DFT results

[r2SCAN] Cd6STe5 (space group P3m1): volume = 33.6 Å³/atom
[HSE06] Ni3AuSe (space group Pm-3m): computed band gap = 0.00 eV
[r2SCAN] Ba3ZrTi2O9 (space group Pmm2), at 6 GPa: lattice constant a = 4.036 Å, lattice constant b = 11.99 Å, lattice constant c = 4.081 Å, density = 6.246 g/cm³, mean distance to the nearest neighbour = 2.114 Å, shortest distance from Zr to its first shell of neighbours = 2.018 Å
[mBEEF] Mg2ZnGeO4 (space group C2/m): energy of formation = -1.93 eV/atom
[LAK] CaAuSb (space group P63mc), (10-10) biaxial strain, ε = +2.4%: density of states within about 0.2 eV of the Fermi level = 0.050 states/eV per atom
[PBEsol] NbMoCu3Al3 (space group Pmm2), -2.4% [001] uniaxial strain: volume = 14.0 Å³/atom
[r2SCAN+D3(BJ)] C7H4Cl2O (space group P21) (remark: without LO-TO splitting): top optical phonon = 3210 cm-1
[r2SCAN+rVV10] Pb5Ge2Sn3 (space group Imm2), (010) biaxial strain, ε = +2%: density of states within about 0.2 eV of the Fermi level = 0.215 states/eV per atom